[r2SCAN+rVV10 with HSE06 band edges] ScAl3(100)/NiF2(100) interface (remark: this method failed a lab check: a barrier's change between two metals on one substrate): electron injection barrier = 2.70 eV, hole injection barrier = 3.29 eV
[r2SCAN+rVV10] Im-3m Na(100) on Cmcm ZrSi2(001), fit 3: W_sep = 0.914 J/m², shortest film–substrate distance = 2.76 angstrom, Φ(Na) − Φ(ZrSi2) = -1.74 eV
[r2SCAN+rVV10] Sr2Sn(100) with an YScO3(110) overlayer: W_sep = 1.68 J/m², shortest film–substrate distance = 2.36 angstrom, dipole-induced potential shift at the interface = -0.393 eV
[r2SCAN+rVV10 with HSE06 band edges] vertical MoSTe/Mo0.25W0.75Te2 heterostructure of monolayers (remark: this method failed a lab check: barrier for holes): valence band offset of Mo0.25W0.75Te2 with respect to MoSTe = -0.0532 eV
[r2SCAN+rVV10 with HSE06 band edges] Sr2B2O5(001) deposited on GaP(110): valence band offset of Sr2B2O5 with respect to GaP = -3.89 eV, conduction band offset of Sr2B2O5 with respect to GaP = 0.0700 eV
[r2SCAN+rVV10 with HSE06 band edges] InOF(011) deposited on BaSiF6(10-10): valence band offset of InOF with respect to BaSiF6 = 2.46 eV, conduction band offset of InOF with respect to BaSiF6 = -4.71 eV
[r2SCAN+rVV10 with HSE06 band edges] Mo0.5W0.5Te2 on WSTe: conduction band offset of Mo0.5W0.5Te2 with respect to WSTe = -0.626 eV
[r2SCAN+rVV10] TiAl(101) on ThO2(111) (fluorite structure) (remark: this method failed a lab check: a work of adhesion's change between two substrates): W_sep = 1.29 J/m², metal–substrate work of adhesion W_a (not exceeding 2σ_metal) = 1.29 J/m², wetting angle = 112 degrees
[r2SCAN+rVV10 with HSE06 band edges] FePt(100)/BiAlO3(11-20) interface (remark: this method failed a lab check: a barrier's change between two metals on one substrate): electron injection barrier = 1.43 eV, hole injection barrier = 2.25 eV
[r2SCAN+rVV10] P6/mmm LaGa2(10-12) on I4/mmm Gd2BiO2(001): W_sep = 2.01 J/m², shortest film–substrate distance = 2.76 angstrom, Φ(LaGa2) − Φ(Gd2BiO2) = -2.39 eV
[r2SCAN+rVV10 with HSE06 band edges] La2O2Se(0001) deposited on LaSeF(0001), fit 3: valence band offset of La2O2Se with respect to LaSeF = 0.772 eV, conduction band offset of La2O2Se with respect to LaSeF = 1.59 eV
[r2SCAN+rVV10 with HSE06 band edges] P-31m CdAs2O6(10-10) on Pnma Mg2SiO4(010), fit 2: valence band offset of CdAs2O6 with respect to Mg2SiO4 = 0.301 eV, conduction band offset of CdAs2O6 with respect to Mg2SiO4 = -2.26 eV
[r2SCAN with HSE06 band edges] Sn/Si(111): electron injection barrier = 0.683 eV, hole injection barrier = 0.436 eV; vs measured: Sn on Si: Schottky barrier for electrons 0.58 eV (100 to 200 K, n-type, polycrystalline contact, (111) and (100) faces, C-V)
[r2SCAN+rVV10 with HSE06 band edges] PtTe/ML PdS2 (remark: this method failed a lab check: a barrier's change between two contacts, against spectra): electron injection barrier = 0.840 eV, hole injection barrier = 1.40 eV
[r2SCAN+rVV10] CaCN2(01-12) with a Pt(100) overlayer: shortest film–substrate distance = 2.09 angstrom, dipole-induced potential shift at the interface = 2.38 eV
[r2SCAN+rVV10 with HSE06 band edges] Ni(100)/YN(100) interface (remark: this method failed a lab check: a barrier's change between two metals on one substrate): electron injection barrier = 0.0305 eV, hole injection barrier = 1.03 eV
[r2SCAN+rVV10] rhombohedral Al2O3(01-12) with a Nb2Se(001) overlayer (remark: this method failed a lab check: work of separation): W_sep = 0.961 J/m²
[r2SCAN] Ge3Lu5 (P63/mcm, No. 193): volumetric mass density = 9.97 g/cm3, formation energy with respect to competing phases = -65 meV per atom, cohesive energy (E_coh) = 5.03 eV atom⁻¹, D(E_F) = 0.43 per eV per atom
[r2SCAN+rVV10 with HSE06 band edges] TiH2(101)/Bi2TeO6(110) interface (remark: this method failed a lab check: a barrier's change between two metals on one substrate): electron injection barrier = -0.0214 eV, hole injection barrier = 2.99 eV
[r2SCAN+rVV10] TlF3(101) with a LaNbO4(22-1) overlayer: W_sep = 1.52 J/m², shortest film–substrate distance = 2.10 angstrom, dipole-induced potential shift at the interface = -0.520 eV
[r2SCAN+rVV10] Ta4N5(001) with a β-W(100) overlayer: W_sep = 3.57 J/m², shortest film–substrate distance = 2.13 angstrom, Φ(W) − Φ(Ta4N5) = 2.50 eV
[r2SCAN+rVV10] I-42d ZnCN2(110) on Pm-3m SrTiO3(110): W_sep = 0.891 J/m², shortest film–substrate distance = 1.97 angstrom, dipole-induced potential shift at the interface = 1.38 eV
[r2SCAN] Ba3Be deposited on amorphous ZrO2 (remark: a learned potential made the glass; this method failed a lab check: effective work function on HfO₂): EWF = 3.56 eV
[r2SCAN+rVV10 with HSE06 band edges] Ia-3 Dy2O3(110) on R-3 Ba2BiSbO6(10-14) (remark: 4f levels left out): valence band offset of Dy2O3 with respect to Ba2BiSbO6 = -1.48 eV, conduction band offset of Dy2O3 with respect to Ba2BiSbO6 = 1.31 eV
[r2SCAN+rVV10] CuInSe2(110) with a Ca3PN(110) overlayer: W_sep = 0.975 J/m², shortest film–substrate distance = 2.09 angstrom, dipole-induced potential shift at the interface = -2.88 eV
[r2SCAN+rVV10] WTeSe on SnSe: binding energy between the layers = 20.1 meV/Å^2, vertical distance between the layers = 3.35 angstrom, interface dipole (ID) = 0.0152 eV
[r2SCAN+rVV10 with HSE06 band edges] P63mc GaN(10-10) on C2/c BiVO4(11-1): valence band offset of GaN with respect to BiVO4 = 0.539 eV, conduction band offset of GaN with respect to BiVO4 = 0.600 eV
[r2SCAN+rVV10 with HSE06 band edges] AlGa3N4(010) [wurtzite (11-20)] deposited on CdCN2(01-12): valence band offset of AlGa3N4 with respect to CdCN2 = 0.469 eV, conduction band offset of AlGa3N4 with respect to CdCN2 = 0.604 eV
[r2SCAN+rVV10] RuSe2(100) with a PbSe(100) overlayer: W_sep = 1.07 J/m², shortest film–substrate distance = 2.59 angstrom, dipole-induced potential shift at the interface = -1.03 eV
[r2SCAN] SrPtGa (P213): average volume per atom = 25.1 Å³ per atom
[r2SCAN+rVV10] GaAs(110) with a Ca3AsN(100) overlayer: W_sep = 1.30 J/m², shortest film–substrate distance = 1.87 angstrom, dipole-induced potential shift at the interface = -3.25 eV
[r2SCAN] Ca2O3Sr (Immm, No. 71): modulus of elasticity in shear = 72 GPa, elastic modulus (E) = 176 GPa